G0W0@r2SCAN (with r2SCAN's spin-orbit coupling added) predicts that BaSrHf2O6 [Pmma] has a calculated least direct gap by G0W0 with spin-orbit coupling of 5.93 eV and a calculated excess of the least direct gap over the band gap by G0W0 with spin-orbit coupling of 0.02 eV.